First-principles data

MnFe3 [P63/mmc], (0001) surface, 9.7 Å film
functional: r2SCAN
average nearest-neighbor distance: 2.519 angstrom
extent of the slab's atomic coordinates along the surface normal: 9.011 angstrom
shortest interatomic distance: 2.430 angstrom

tetragonal BiLu2O2(101) [I4/mmm], t_film = 10.9 Å
functional: r2SCAN
average nearest-neighbor distance: 2.351 angstrom
extent of the slab's atomic coordinates along the surface normal: 9.645 angstrom
shortest interatomic distance: 2.056 angstrom

Ba2Se3 [P-1], (010) surface, 19.6 Å film
functional: HSE06
average nearest-neighbor distance: 2.870 angstrom
extent of the slab's atomic coordinates along the surface normal: 18.35 angstrom
shortest interatomic distance: 2.430 angstrom

Nb2WMo8 [C2/m], (001) surface, 20.4 Å film
functional: r2SCAN
average nearest-neighbor distance: 2.678 angstrom
extent of the slab's atomic coordinates along the surface normal: 19.46 angstrom
shortest interatomic distance: 2.502 angstrom

orthorhombic NiPt6Co2(010) [Fmmm], t_film = 5.6 Å
functional: r2SCAN
average nearest-neighbor distance: 2.594 angstrom
extent of the slab's atomic coordinates along the surface normal: 3.534 angstrom
shortest interatomic distance: 2.587 angstrom

rhombohedral InHgPSe(11-20) [R3m], t_film = 12.6 Å
functional: HSE06
average nearest-neighbor distance: 2.528 angstrom
extent of the slab's atomic coordinates along the surface normal: 11.12 angstrom
shortest interatomic distance: 2.454 angstrom

tetragonal NiNb(110) [P4/mmm], t_film = 7.6 Å
functional: r2SCAN
average nearest-neighbor distance: 2.591 angstrom
extent of the slab's atomic coordinates along the surface normal: 5.816 angstrom
shortest interatomic distance: 2.554 angstrom

trigonal ScSiTe3 [P-31m], two-dimensional (2D) nanosheet, 2-layer
functional: HSE06+D3
average nearest-neighbor distance: 2.551 angstrom
height difference Δz between the highest and lowest atoms: 11.04 angstrom
mean interlayer d-spacing: 7.319 angstrom

Ga4AlN2P3 [R3m], (11-20) surface, 7.2 Å film
functional: r2SCAN
average nearest-neighbor distance: 2.055 angstrom
extent of the slab's atomic coordinates along the surface normal: 6.356 angstrom
shortest interatomic distance: 1.802 angstrom

monoclinic SbS2 [C2/m], two-dimensional (2D) nanosheet, 2-layer
functional: HSE06+D3
average nearest-neighbor distance: 2.307 angstrom
height difference Δz between the highest and lowest atoms: 8.031 angstrom
mean interlayer d-spacing: 5.165 angstrom

tetragonal tin(II) sulfide(001) [P4/nmm], t_film = 23.0 Å
functional: PBEsol
average nearest-neighbor distance: 2.615 angstrom
extent of the slab's atomic coordinates along the surface normal: 20.59 angstrom
shortest interatomic distance: 2.593 angstrom

monoclinic Sb6SSe3Te5 [Cm], two-dimensional (2D) nanosheet, 2-layer
functional: HSE06+D3
average nearest-neighbor distance: 2.800 angstrom
height difference Δz between the highest and lowest atoms: 17.45 angstrom
mean interlayer d-spacing: 10.12 angstrom

Cu3Sr, slab model of the (11-20) surface, thickness ~10 Å, Ag replacing the outermost Cu atoms
functional: PBEsol
average nearest-neighbor distance: 2.628 angstrom
height difference Δz between the highest and lowest atoms: 8.710 angstrom
distance from a substituted site to the nearest host atom in the film: 2.565 angstrom

tetragonal RhLaBN(001) [P4/nmm], t_film = 22.4 Å
functional: r2SCAN
average nearest-neighbor distance: 1.928 angstrom
extent of the slab's atomic coordinates along the surface normal: 20.01 angstrom
shortest interatomic distance: 1.440 angstrom

orthorhombic Ni5Pt6Si(010) [Cmmm], t_film = 17.3 Å
functional: r2SCAN
average nearest-neighbor distance: 2.558 angstrom
extent of the slab's atomic coordinates along the surface normal: 15.77 angstrom
shortest interatomic distance: 2.512 angstrom

hexagonal BiAgBa(11-20) [P-6m2], t_film = 7.3 Å
functional: r2SCAN
average nearest-neighbor distance: 3.010 angstrom
extent of the slab's atomic coordinates along the surface normal: 5.279 angstrom
shortest interatomic distance: 2.762 angstrom

orthorhombic In5Ir2Ba(100) [Immm], t_film = 6.5 Å
functional: r2SCAN
average nearest-neighbor distance: 2.755 angstrom
extent of the slab's atomic coordinates along the surface normal: 5.005 angstrom
shortest interatomic distance: 2.584 angstrom

triclinic Al3Ag7(100) [P-1], t_film = 7.8 Å
functional: PBEsol
average nearest-neighbor distance: 2.646 angstrom
extent of the slab's atomic coordinates along the surface normal: 6.668 angstrom
shortest interatomic distance: 2.611 angstrom

orthorhombic SnAg2Pd3(010) [Cmmm], t_film = 18.4 Å
functional: r2SCAN
average nearest-neighbor distance: 2.753 angstrom
extent of the slab's atomic coordinates along the surface normal: 16.94 angstrom
shortest interatomic distance: 2.654 angstrom

AuCoF6 [P-1], sheet, 2 layers
functional: r2SCAN+rVV10
average nearest-neighbor distance: 1.867 angstrom
height difference Δz between the highest and lowest atoms: 7.162 angstrom
mean interlayer d-spacing: 4.021 angstrom

orthorhombic ZnPd5Pt4(110) [Pmmm], t_film = 6.7 Å
functional: r2SCAN
average nearest-neighbor distance: 2.708 angstrom
extent of the slab's atomic coordinates along the surface normal: 4.757 angstrom
shortest interatomic distance: 2.685 angstrom

monoclinic calcium pyrotantalate(110) [C2/m], t_film = 5.4 Å
functional: HSE06
average nearest-neighbor distance: 1.922 angstrom
extent of the slab's atomic coordinates along the surface normal: 4.524 angstrom
shortest interatomic distance: 1.827 angstrom

hexagonal VTaNa2Se4(11-20) [P-6m2], t_film = 5.2 Å
functional: r2SCAN
average nearest-neighbor distance: 2.560 angstrom
extent of the slab's atomic coordinates along the surface normal: 4.045 angstrom
shortest interatomic distance: 2.334 angstrom

orthorhombic AuMgSr(001) [Pnma], t_film = 8.9 Å
functional: r2SCAN
average nearest-neighbor distance: 2.871 angstrom
extent of the slab's atomic coordinates along the surface normal: 7.928 angstrom
shortest interatomic distance: 2.680 angstrom

GeTe [P3m1], sheet, 2 layers
functional: r2SCAN+rVV10
average nearest-neighbor distance: 2.735 angstrom
height difference Δz between the highest and lowest atoms: 6.299 angstrom
mean interlayer d-spacing: 4.757 angstrom

orthorhombic Pd2MgCa2(100) [Immm], t_film = 8.6 Å
functional: r2SCAN
average nearest-neighbor distance: 2.728 angstrom
extent of the slab's atomic coordinates along the surface normal: 6.602 angstrom
shortest interatomic distance: 2.582 angstrom

rhombohedral Mo2WV2(10-11) [R-3m], t_film = 7.2 Å
functional: r2SCAN
average nearest-neighbor distance: 2.523 angstrom
extent of the slab's atomic coordinates along the surface normal: 6.141 angstrom
shortest interatomic distance: 2.491 angstrom

rhombohedral HgCd4S2Se3(11-20) [R3m], t_film = 8.5 Å
functional: r2SCAN
average nearest-neighbor distance: 2.540 angstrom
extent of the slab's atomic coordinates along the surface normal: 7.177 angstrom
shortest interatomic distance: 2.476 angstrom

Bi3AsSe3 [P21/m], (010) surface, 4.2 Å film
functional: r2SCAN
average nearest-neighbor distance: 2.717 angstrom
extent of the slab's atomic coordinates along the surface normal: 2.429 angstrom
shortest interatomic distance: 2.657 angstrom

orthorhombic GaHg2CsSe4(001) [I222], t_film = 4.6 Å
functional: HSE06
average nearest-neighbor distance: 2.612 angstrom
extent of the slab's atomic coordinates along the surface normal: 3.162 angstrom
shortest interatomic distance: 2.444 angstrom

Mn3N [P-6m2], (11-20) surface, 7.7 Å film
functional: r2SCAN
remark: doubtful
average nearest-neighbor distance: 2.059 angstrom
extent of the slab's atomic coordinates along the surface normal: 7.352 angstrom
shortest interatomic distance: 1.886 angstrom

monoclinic Cd6SSe4Te(100) [C2], t_film = 19.4 Å
functional: HSE06
average nearest-neighbor distance: 2.613 angstrom
extent of the slab's atomic coordinates along the surface normal: 17.80 angstrom
shortest interatomic distance: 2.495 angstrom